crystal	symmetry	system	functional	remark	result
Aurivillius-phase strontium bismuth tantalate	Cmc2_1, orthorhombic	Pt_Sr, with the pure elements as reservoirs	r²SCAN with HSE06 band edges	not checked against measurements	defect formation enthalpy with the Fermi energy at midgap 8.33 eV; equilibrium charge state for a mid-gap Fermi level 0.00 e
HfZrO4 (HZO)	Pc, monoclinic	Y_Hf-Al_Hf complex, polar orthorhombic phase, Hf and Zr in alternate (001) planes, charge -1, spin 1/2, about C1 symmetry, nucleus: O with 1 Zr at 2.06 Å, 1 Hf at 2.10 Å and 1 Y at 2.14 Å, 2.92 Å from the atom with the most spin	PBEsol on HSE06 geometries	this charge is never the stable one	¹⁷O isotropic hyperfine coupling constant -3.07 MHz; ¹⁷O anisotropic hfi parameter (A∥ − a)/2 -5.25 MHz; ¹⁷O quadrupole coupling constant 1.45 MHz; atomic spin population (Voronoi partitioning) 0.033 electrons
oxygen vacancy after N addition in the near-interface region of Al2O3 (amorphous) on In2O3(001) (bixbyite)	-	2.4 Å into the bixbyite In2O3 from interface 1	r2SCAN meta-GGA	one site in one model; the passivant doesn't stay bonded at the defect; the defect moves or rebonds away from this site; includes a wider rearrangement of the stack; an unsure charge correction; the same calculation in HSE06 missed its lab check	E(+5/+4) − EV in bixbyite In2O3 0.38 eV
Ti(OiPr)4 adsorbed on Ge(100)-(2×1), with one OH and one H on each dimer, and every OH on the same side of the row	-	coverage 0.39 per nm², reacted: TiC12H29O5 (with OH from the surface, on Ge)	ωB97M-V//r²SCAN+rVV10	not checked against measurements; other products may be lower	reactive adsorption energy from the gas (negative if exothermic) -1.45 eV
gaseous Zr(SiH3)(OMe)3	-	name: trimethoxo(silyl)zirconium	binary-encounter-Bethe (BEB) theory on G0W0 levels//ωB97X-D3(BJ)	not checked against measurements	maximum total electron ionization cross section σ_max 24.4 Å²; E(σ_max) for electron-impact ionization 74 eV
Si0.5Ge0.5(100)-(2×1) with one F per dimer atom	-	etch step (*Ge)GeF3 + H(g) → *Ge• + GeHF3(g) (H• breaking the last Ge-Ge back bond; once the site has reacted with 2 F2), 1.22 nm² cell	HSE06-D3(BJ)//r²SCAN+rVV10	not checked against measurements; one random arrangement of the alloy	reaction energy at infinite separation of both reactants and products -1.16 eV
the reaction MoBr4* + SiCl3* → MoBr3* + SiBrCl3* on Si-terminated hexagonal MoSi2(10-11)	-	-	RPBE//rev-vdW-DF2	this method puts whole depositions too far uphill; the surface itself rearranges	energy of reaction with all species adsorbed separately -0.11 eV
interstitial H near the orthorhombic HfO2(100)/amorphous SiO2 interface	-	6.4 Å into the amorphous SiO2 from interface 1, bonded to 1 O at charge +1, bonded to 1 Si at charge -1	HSE06 hybrid DFT	one site in one model; the H stays a proton, with its electrons on the stack's own atoms; its depth differs with its charge; this method missed its lab check	effective correlation energy U_eff at charge state 0 -0.99 eV
an extra Ag atom in amorphous InGaZnO4	-	charge +1, mean over cells	HSE06 on r²SCAN geometries	not checked against measurements; a learned potential made the glass	migration energy barrier to a distance of 10 Å, referenced to the lowest site 2.00 eV
cubic boron arsenide	F-43m, cubic	vanadium atom occupying a boron lattice site, net spin 2 μB at charge 0 and 3 μB at charge -1, in a metastable form at charge -1	DD-r²SCAN + one-dimensional multiphonon theory with HSE06 coupling	from an extrapolated curve; such values missed their lab check badly, and real capture can be far faster	direct multiphonon-emission cross section for conduction-band electron capture at 300 K, q = 0 1.9e-14 cm²
decomposition of surface-bound CH3CH2I to surface-bound CH2CH2I and H on Rh(111) with 3.0 coadsorbed PF3 per nm²	-	1.01 nm² cell	harmonic transition-state theory on optB88-vdW//rev-vdW-DF2	the same calculation in rev-vdW-DF2 missed its lab check on clean surfaces' barriers; any barrier to entering the layer is left out; further bonds break past the saddle	decadic logarithm of the reactive sticking coefficient at 300 °C in the absence of blocking by the layer -0.1
non-crystalline In–Ga–Zn oxide with [In]:[Ga]:[Zn] = 4:1:1	-	O atom (bonded to 3 In and 1 Zn; 2.85 Å from the defect) at an O vacancy holding one H (charge -1; as H on metal; the missing O was bonded to 4 In; nearest metals In at 1.9 Å, In at 1.9 Å, In at 2.2 Å, In at 2.7 Å and In at 3.9 Å)	r2SCAN meta-GGA	such values missed their lab check; a learned potential made the glass; it may ionize in a larger cell; metals trap two of the electrons, and in HSE06 such forms are almost never as stable as charge +1	C_Q(¹⁷O) 2.69 MHz; asymmetry parameter of the nuclear quadrupole interaction 0.43
Ir (iridium)	Fm-3m, cubic	(210) slab, 15.5 Å slab, with a stepped cut in a cell of 4.71 × 7.19 Å at 77°, for the Ir atom 1.41 Å below the outermost atom	r2SCAN meta-GGA	-	partial charge from Bader analysis 0.04 e; minimum Ir-Ir distance 2.557 Å
bare hexagonal La2O3(0001)	-	surface O atom (bonded to 4 La; 0.7 Å below the adsorbate-free surface's top heavy atom) beside intact adsorbed hexafluoroacetylacetone (enol), coverage 0.83 per nm²	PBEsol ΔSCF on r²SCAN+rVV10 geometries	its lab check passed, but had no case like this; a little less sure, as it converged slowly	O 1s binding energy (referenced to the vacuum level of the adsorbate-free surface, calibrated to one measured line) 533.33 eV
wurtzite beryllium oxide	-	Li_Be-B_Be complex, charge 0, atom: B with 4 O at 1.45 to 1.53 Å, part of the defect	r²SCAN ΔSCF	such values missed their lab check, which had only other elements	B 1s core-level binding energy shift relative to substitutional B on the Be site in charge state +1 -0.75 eV; initial-state contribution to the B 1s core-level shift relative to substitutional B on the Be site in charge state +1 -0.77 eV; core-hole screening contribution to the B 1s binding-energy shift with respect to substitutional B_Be with charge +1 0.02 eV
wurtzite gallium nitride	P6_3mc, hexagonal	W_i, charge +1, spin 1/2, about Cs symmetry, nucleus: W with 3 N at 1.81 to 2.16 Å and 4 Ga at 2.34 to 2.71 Å, part of the defect and with the most spin	HSE06 hybrid DFT	transition-metal guests' couplings missed their lab check; much of the isotropic part may be the PAW potential's error; the PAW potential made test molecules' isotropic parts too large; the orbital term is left out, and may be large; the isotropic part lacks core polarization; in a test radical the isotropic part was over 25% off the all-electron value	¹⁸³W isotropic hyperfine coupling constant -19.9 MHz
Al3GaP4	P-43m, cubic	Fe_Al, an ordered alloy	DD-RSH-CAM	-	d_min(Fe–P), q = 0 2.40 Å; distance of the Fe atom from the lattice site, charge 0 0.00 Å; d_min(Fe–P), q = -1 2.43 Å; distance of the Fe atom from the lattice site, charge -1 0.00 Å
non-crystalline In–Ga–Zn oxide with [In]:[Ga]:[Zn] = 1:3:6	-	Zn atom (bonded to 4 O; 3.77 Å from the defect) at an O vacancy holding one H (charge +1; as H on metal; the missing O was bonded to 1 Ga and 2 Zn; nearest metals Zn at 1.8 Å, Ga at 1.8 Å, Ga at 2.8 Å, Zn at 2.9 Å and Zn at 3.4 Å)	HSE06 on r²SCAN geometries	such values missed their lab check; a learned potential made the glass	nuclear quadrupole coupling constant C_Q of ⁶⁷Zn -19.6 MHz
amorphous ternary oxide containing gallium and zinc in a mole ratio of 1 to 1	-	O atom (bonded to 1 Ga and 3 Zn at 1.83 to 2.31 Å), defect-free, quenched sample 3	r2SCAN meta-GGA	such values missed their lab check; a learned potential made the glass	C_Q(¹⁷O) -3.69 MHz; asymmetry parameter of the nuclear quadrupole interaction 0.87
Mo at the Al site of the Σ3 (112) symmetric tilt grain boundary about [1-10] in L1₂ Al3Sc	-	1.22 solute atoms per nm²	r²SCAN + Landauer transport	this method missed its lab check on pure metals' clean boundaries; may not be converged	segregation-induced change in GB specific resistance 0.040 fΩ m²; RA product 1.82 fΩ m²; mean probability of electron backscattering at the interface 50.5 %; area-normalised Landauer conductance, G/A 0.2776 ×10¹⁵ S/m²
the gas-phase ligand exchange WO2Cl2 + SiH(CH3)3 → WH(O)2Cl + SiCl(CH3)3	-	-	PBE0-D3(BJ)//ωB97X-D3(BJ)	not checked against measurements	ΔH_rxn at 298 K 15.5 kJ/mol
Si28B6P4O75 glass (a borophosphosilicate with Si, B and P in the atomic proportions 14:3:2)	-	reaction Si-O + CH3OH → Si-OCH3 + H-O of one molecule with one Si-O bond, at one 1.66 Å bond picked for a low transition state, with the attacked Si bonded to 4 O, and the leaving O to 1 P and 1 Si at an angle of 123° to the bond	rev-vdW-DF2 on r²SCAN+rVV10 geometries	not checked against measurements; the glass is a bond-switching model; other bonds change too; includes a lasting rearrangement of the glass	insertion energy of the intact molecule from the gas phase to a site beside the bond in the empty glass -0.54 eV
polar orthorhombic (Pca21) ZrO2 with Ga on 9.38% of the cation sites and V on 9.38% of the cation sites	-	stress-free, one quasi-random Zr26Ga3V3O64 cell	r²SCAN+rVV10	not checked against measurements; the polar phase is strongly distorted	isotropic aggregate bulk modulus, (KV + KR)/2 172 GPa; shear modulus (Voigt–Reuss–Hill average) 73 GPa
2×1-reconstructed clean Si(001) surface at +3.0% biaxial in-plane strain	-	neutral In atom on Si's site, 2.51 nm² cell	r²SCAN+rVV10	a bare dimer is flat rather than buckled in some state; on this stretched face a flat dimer may be lower; the reference has a trapped carrier, so it depends on that one's depth	⟨d(In–host)⟩ for the bonds of In in the top atomic layer 2.57 Å; average length of the In–host bonds in the third atomic layer, in the trough between dimer rows 2.57 Å; d_avg of the In–host bonds with In in atomic layer 6 2.56 Å
pristine Cu(111) surface	-	reaction Cu(acac)2 → Cu(acac)* + acac* (dissociative adsorption), 0.88 nm² cell	r²SCAN+rVV10	not checked against measurements	reaction energy ΔE, separated reactants → product -2.29 eV
interstitial H near the SiO2/Si(111) interface	-	0.8 Å into the Si from interface 1, bonded to 2 Si at charge +1, bonded to 1 Si at charge -1, Fermi level at the VBM of Si, against H2 molecules	HSE06 hybrid DFT	one site in one model; not checked against measurements	E^f (q = +1) 0.57 eV; E^f (q = 0) 1.63 eV
ZrN	Fm-3m	dissolved Ca, rich limits set by the pure elements or spontaneous vacancies, ignoring other compounds	PBEsol on r²SCAN geometries	the same calculation in r2SCAN missed its lab check	equilibrium Ea for Zr-vacancy-assisted diffusion from the ground-state site, Zr-rich 7.57 eV; equilibrium activation energy for diffusion by the Zr vacancy mechanism, relative to its most stable site (N-rich limit) 4.59 eV
ZnInGaO4	R3m	Co on Ga's site, ordered model, neutral, 2 unpaired electrons, 1e20 defects/cm³	HSE06 (partly with r²SCAN force constants) + T-matrix and Boltzmann transport	the same calculation in r2SCAN missed its lab check; leaves out scattering by the defect's spin or reorientation; the real, disordered material conducts heat much less well	avg. phonon-defect scattering rate (ΔM only, f = 1.5 THz) 0.012 ns⁻¹
single-layer CuAlP2Se6 with the CuInP2S6 structure	-	lowest form kept from a search in a 1×2 cell, on the polar form's lattice, space group P21	r²SCAN+rVV10	not checked against measurements; only roughly relaxed, and may have returned to the polar or another known form	energy difference ΔE vs. the polar structure -76 meV per 10-atom cell; absolute electrostatic potential step across it 0.00 V; vertical distance between the topmost and bottommost atoms 3.62 Å
the aqueous oxidation of the Si-Sb bond of SiH2(OH)-SbH2 (a cluster model of antimony-doped silicon) by ClO⁻	-	3 further explicit waters, etchant at 1 mol/L, an alternative to the lowest path found, multistep oxidation	r²SCAN-D4/SMD//B3LYP-D4	this method missed its lab check; only the oxidant's O transfer was searched, and its Cl transfer may be much faster	activation free energy at 25 °C (largest rise from the reactants or any earlier minimum) 34.7 kJ/mol
gaseous P(SH)	-	name: (sulfanyl)phosphorus	binary-encounter-Bethe (BEB) theory on G0W0 levels//ωB97X-D3(BJ)	not checked against measurements; a ground state's spin is unsure	Maxwellian EII rate coefficient at kT_e = 2 eV 4.4e-16 m³/s; Maxwellian EII rate coefficient at kT_e = 3 eV 3e-15 m³/s; Maxwellian EII rate coefficient at kT_e = 5 eV 1.6e-14 m³/s; Maxwellian EII rate coefficient at kT_e = 10 eV 7.2e-14 m³/s
AlTi2N	P6_3/mmc, hexagonal	Ga_i	r2SCAN meta-GGA	-	Bader charge on Ga -2.54 e; Ga magnetic moment 0 Bohr magnetons; defect relaxation volume 10.9 Å^3; nearest Ga–Al separation 2.28 Å; nearest Ga–Ti separation 2.76 Å